Simulation summary

| Compound | Symmetry | Case | Theory | Remark | Result |
|---|---|---|---|---|---|
| V2AlC | P63/mmc | B trapped at a vacancy of C, B next to 6 V | DFT-r2SCAN | - | partial charge on boron from Bader analysis -1.40 e; Bader atomic volume of boron 10.5 Å3 |
| V2N (divanadium nitride) | P-31m | boron interstitial defect, boron in its most stable position, adjacent to 6 V and 1 N, with off-site displacement of host N | DFT-r2SCAN | - | partial charge on boron from Bader analysis -1.47 e; Bader atomic volume of boron 10.5 Å3 |
| B_Mo substitutional defect in amorphous Mo2C | - | arithmetic mean over sites | DFT-r2SCAN | a learned potential made the glass | atoms-in-molecules (AIM) charge on B -0.29 e; V_Bader(B) 9.3 Å3; on-site magnetic moment of B 0 μ_B; minimum interatomic distance to B 1.91 Å |
| VC (vanadium monocarbide) | Fm-3m | boron hopping between interstitial positions, at the highest-energy saddle point for 3D diffusion, B coordinated by 2 C | DFT-r2SCAN | run without spin, though r2SCAN would give the crystal moments | partial charge on boron from Bader analysis 1.25 e; Bader atomic volume of boron 3.4 Å3 |
| h-boron nitride | P6_3/mmc | beryllium-on-boron substitution, at the measured lattice, charge -1, atom: B with 3 N at 1.40 to 1.47 Å, 2.5 Å from the defect | DFT-r2SCAN | - | net Bader charge on B in the ground state 2.22 e; change in B Bader charge relative to the perfect crystal 0.00 e |
| pristine AlN(10-10) | - | B atom (in B2H6; bonded to 4 H, and to Al of the surface) of reacted B2H6 (rearranged), 1.08 nm⁻² coverage | r2SCAN on r2SCAN+rVV10 geometries | other products may be lower | B Bader charge (ground state) 1.74 e; atoms-in-molecules (AIM) charge on B with the core vacancy present and its charge counted -0.10 e; adsorbate Bader electron gain in the core-hole state (overstates charge transfer) 0.20 |
| TiAlN2 | I4_1/amd | boron hopping between interstitial positions, boron kicking out lattice N, highest saddle for diffusion in 3D, B next to 2 N and 1 Al | DFT-r2SCAN | - | partial charge on boron from Bader analysis 0.16 e; Bader atomic volume of boron 6.7 Å3 |
| added boron atom in amorphous WSi2 | - | in one cell, at the most stable site, with nearby atoms Si 2.20, W 2.23, Si 2.37, Si 2.37, W 2.39, W 2.41, W 2.45 Å away | DFT-r2SCAN | a most stable site has a host atom moved to another place, and a lower one may have been missed; a learned potential made the glass | AIM charge of B -0.79 e; approx. partial volume V_B 6.3 Å3; maximum host-atom displacement (W atom) 2.23 Å |
| GaAs (gallium(III) arsenide) | - | boron-on-gallium substitution neighboring an arsenic vacancy defect, charge +3, atom: B with 3 As at 2.05 Å, part of the defect | DFT-r2SCAN | - | net Bader charge on B in the ground state 0.18 e |
| 4H-carborundum | - | aluminum-on-silicon substitution neighboring a boron-on-carbon substitution, 4H polytype, charge 0, on the C site with 4 Si at 1.89 Å and the Si site with 4 C at 1.89 to 1.90 Å, atom: B with 3 Si at 1.92 to 1.93 Å and 1 Al at 2.30 Å, part of the defect | DFT-r2SCAN | - | net Bader charge on B in the ground state -2.11 e |
| RuO2 (ruthenium oxide) | P4_2/mnm | boron hopping between interstitial positions, 3D migration, highest saddle point, B with 4 O neighbours, host Ru atoms relaxed off-site | DFT-r2SCAN | run without spin, though r2SCAN would give the crystal moments | partial charge on boron from Bader analysis 2.34 e; Bader atomic volume of boron 1.5 Å3 |